* monoclinic ZrO2 (P21/c), vacancy of O, charge -1, spin 1/2, on the O site with 4 Zr at a mean 2.21 Å, about C1 symmetry, nucleus: Zr with 6 O at 2.11 to 2.22 Å, 3.31 Å from the atom with the most spin: r2SCAN on HSE06 geometries (remark: hardly checked against measurements for such a metal; the orbital term is left out, and may be large; the isotropic part lacks core polarization; in a test radical the isotropic part was over 25% off the all-electron value) axial ⁹¹Zr hyperfine coupling b (A∥ = a + 2b) -7.65 MHz
* dissociation of adsorbed SiClN(C(CH3)(NCH(CH3)2))(CH(CH3)2) into adsorbed iPr-amd and adsorbed SiCl on Co/Si-terminated CoSi2(110), iPr-amd: N,N'-diisopropylacetamidinate: harmonic transition-state theory on r2SCAN+rVV10//rev-vdW-DF2 (remark: the same calculation in rev-vdW-DF2 missed its lab check on barriers; no saddle, as the path falls straight to the products) log10 of the forward rate constant in s⁻¹ (200 °C) 8.3, log10 of the forward rate constant in s⁻¹ (300 °C) 9.1, log10 of the forward rate constant in s⁻¹ (400 °C) 9.6, log10 of the backward rate constant in s⁻¹ (300 °C, per site at unit coverages) 1.7